Simulation summary

According to HSE, tetragonal Sr₄SbTe₂Cl (#139) ((100)-plane biaxial strain: -1.2%) has a computed energy band gap of 1.7 eV.
According to GGA-PBEsol, Sc2Pt2Zn (C2/m) has an atomic volume of 18 Å³ per atom.
At the GGA-PBEsol level, tetragonal Sn₂Ir₂Ba (#139) shows a density of states within about 0.2 eV of the Fermi energy of 0.358 states/eV per atom, a shear modulus (VRH average) of 44.37 GPa, an E_VRH of 113.0 GPa, a C11 of 152.8 GPa, a C12 of 63.40 GPa and a C13 of 58.19 GPa.
At the Stillinger-Weber (force field) level, HgZn2STe2 (I-4m2) shows a highest zone-center phonon frequency of the computed cell of 411.4 cm-1.
According to GGA-PBEsol, Zn2ScGa3O8 (R-3m) has a computed minimum direct band gap of 2.625 eV.
According to GGA-PBEsol, hexagonal BeKAs (#187) (remark: doubtful) has an average ε∞ of 6.969, an orientation-averaged phonon thermal conductivity at room temperature of 12.15 W/mK, a κL perpendicular to c at room temperature of 16.43 W/mK, a κL,c(300 K) of 3.593 W/mK, a mean phonon thermal conductivity κph at room temperature, excluding phonon-isotope scattering of 12.39 W/mK and a zero-frequency electronic refractive index (directional average) of 2.640.
According to SevenNet-0 (machine-learned potential), orthorhombic Zn₄AuAg₃Zr₄ (#44) has a shear modulus (VRH average) of 24.13 GPa, an E_VRH of 67.40 GPa, a highest zone-center phonon frequency of the computed cell of 188.8 cm-1, an energy of mixing ΔE_mix (reference states: ZrAgZn and ZrAuZn, both in space group P6̄m2) of -12.93 meV/atom, a VRH Poisson's ratio of 0.396 and a polycrystalline longitudinal sound velocity of 4.048 km/s.
At the HSE12s level, tetragonal sodium bismuth fluoride (#141) shows an atomic volume of 14 Å³ per atom.
At the HSE level, monoclinic Al₂Ag₂SO₃ (#7) shows an atomic volume of 15 Å³ per atom.
According to GGA-PBEsol, trigonal Zn₂STe (#156) ((112̄0)-plane biaxial strain: -2.4%) has an atomic volume of 23 Å³ per atom.
At the vdW-DF-cx level, orthorhombic Hg₃BeS₂Se₂ (#42) ((001)-plane biaxial strain: -1%) (remark: doubtful: the gap is so narrow that the bands may be crossed or inverted) shows a computed minimum direct band gap of 0.134 eV.
According to DFT-LDA, orthorhombic silicon monotelluride (#36) (remark: doubtful: it includes the strain energy of another functional's geometry) has a ΔEf of 0.0 eV atom⁻¹.